[r2SCAN + spin-orbit coupling + Boltzmann transport with a constant mean free path] PtCuAsS2 (Cmc2_1), at the r2SCAN equilibrium geometry, lattice constants ordered a < c < b (remark: not checked against measurements; its Fermi surface is small, so slight doping could change this greatly; it has a gap, or nearly one, in some functional, so may be no metal): transverse orbital magnetoresistance Δρ/ρ (averaged over three axes, with field times mean free path at 100 T nm) = 3.2 %, transverse orbital magnetoresistance Δρ/ρ (averaged over three axes, with field times mean free path at 1000 T nm) = 220 %, longitudinal orbital magnetoresistance Δρ/ρ (averaged over three axes, with field times mean free path at 100 T nm) = 0.072 %, longitudinal orbital magnetoresistance Δρ/ρ (averaged over three axes, with field times mean free path at 1000 T nm) = 0.91 %
[r2SCAN-D4//ωB97X-D3(BJ)] O-atom loss on electron ionization of gaseous POBr3 (products: PBr3⁺ + O + 2 e⁻) (remark: not checked against measurements): thermochemical threshold energy at 0 K = 14.30 eV
[ωB97X-D3(BJ)] the reactant complex of the gas-phase insertion ScCl3 + SiF2 → Sc(SiClF2)Cl2, singlet: entropy at 298 K and 1 bar relative to the separated reactants = -153.0 J/(mol K), Sc-F distance (additional bond between the two reactants) = 2.05 Å, Sc-F Mayer bond order (additional bond between the two reactants) = 0.36, total Hirshfeld charge on the first reactant's atoms = -0.02 e
[DD-PBE0] fluorine incorporated in place of oxygen in an amorphous In-Ga-O network (In-to-Ga ratio of 1 to 1), O site originally coordinated by Ga (1.83 Å) and two In (2.09 and 2.10 Å) (remark: a learned potential made the glass; not checked against measurements; one site in one model; the ion has left its site, so it's more like an interstitial near a neutral vacancy): transition level below conduction band (+1/-1) = -0.26 eV
[GGA-PBEsol] Zn/La co-doped SrTiO3 perovskite (1 Zn replacing Ti and 2 La replacing Sr per 4 f.u.), lowest-energy configuration found, zero stress, space group P1, pseudocubic axes with a ≤ b ≤ c (remark: not checked against measurements): lattice constant a = 3.903 Å, lattice constant b = 3.919 Å, lattice constant c = 3.919 Å, volume per formula unit = 59.96 Å³, mean bond angle at the anions that join octahedra = 159.8 degrees, largest deviation of a cell angle from 90° = 0.1 degrees
[HSE06-D3(BJ)//r2SCAN+rVV10] amorphous Al2O3 with 7.2 OH per nm², reaction C6H6O3P* + H* → PhPO3H2 at a full inhibitor layer of phenylphosphonic acid (bound by PhPO3H2 + OH* → PC6H6O3* + H2O; 3.6 per nm²), 1.11 nm² cell (remark: r2SCAN+rVV10 missed its lab check on layers' densities and losses; one patch of a glass that a learned potential made; other bonds change too; the slab has a lower form): reaction energy (to the adsorbed products) = 1.59 eV, reaction energy (to the separated products) = 4.40 eV, desorption energy of the gaseous product = 2.81 eV
[ωB97X-D3(BJ)] transition state of the gas-phase reaction Hf(CH3O)3Cp + SiH3OH → Hf(OSiH3)(CH3O)3 + CpH, singlet path; second reactant: a molecular model of a lone silanol, in its smallest model; surface modeled: silica: H-C distance (forming bond) = 1.36 Å, H-C Mayer bond order (forming bond) = 0.51
[rev-vdW-DF2//r2SCAN+rVV10] Hf(OiPr)4 adsorbed on β-Si3N4(0001) with 6.0 F and 6.0 NH per nm², molecular adsorption, coverage 0.67 nm⁻² (remark: not checked against measurements; counts from the monomer, though the vapour can be largely dimers): adsorption energy (negative if bound) = -0.93 eV
[r2SCAN ΔSCF on r2SCAN+rVV10 geometries] bare m-HfO2(-111) surface, Cl atom (bonded to Si, and to Hf of the surface) of intact adsorbed SiMe3Cl, θ = 0.76 nm⁻² (remark: not checked against measurements; at best metastable, as a reacted form is lower): core-level Cl 2p3/2 binding-energy shift (relative to Cl bonded to Si in gaseous SiMe3Cl) = 0.12 eV, initial-state part of the Cl 2p3/2 shift (relative to Cl bonded to Si in gaseous SiMe3Cl) = 1.49 eV, final-state (screening) part of the Cl 2p3/2 shift (relative to Cl bonded to Si in gaseous SiMe3Cl) = -1.37 eV
[binary-encounter-Bethe (BEB) theory on Hartree-Fock orbitals with an ωB97M-V threshold] gaseous tBuBr, name: tert-butyl bromide (remark: not checked against measurements): total electron-impact ionization cross section at 70 eV = 14.7 Å², total electron-impact ionization cross section at 100 eV = 14.2 Å², total electron-impact ionization cross section at 200 eV = 11.0 Å², total electron-impact ionization cross section at 500 eV = 6.34 Å², total electron-impact ionization cross section at 1000 eV = 3.82 Å²
[r²SCAN] amorphous indium gallium zinc oxide with an atomic ratio of In:Ga:Zn = 1:4:1, O atom (bonded to 1 In, 2 Ga and 1 Zn; 3.00 Å from the defect) at an O vacancy (charge 0; the missing O was bonded to 1 In and 2 Ga; nearest metals Ga at 1.6 Å, Ga at 1.7 Å, In at 2.0 Å, Ga at 3.0 Å and Ga at 3.3 Å) (remark: not checked against measurements; a learned potential made the glass; with the core hole its sign may differ): initial-state O 1s binding-energy shift (relative to its element's mean in the defect-free film) = 0.52 eV, initial-state O 1s binding-energy shift (relative to the same atom without the defect) = -0.01 eV
[RPBE//rev-vdW-DF2] reaction Co(acac)2(g) + Si2H6(g) → CoSi2(s) + CH3CHCHC(CH3)O(g) + CH3CCH(g) + HCHO(g) + CO(g) + 2 H2(g) + H2O(g), acac: acetylacetonate (remark: this method missed its lab check, putting depositions too far uphill): electronic reaction energy = 1.59 eV, reaction free energy with each gas at 1 bar (200 °C) = -2.17 eV, reaction free energy with each gas at 1 bar (300 °C) = -2.89 eV, reaction free energy with each gas at 1 bar (400 °C) = -3.62 eV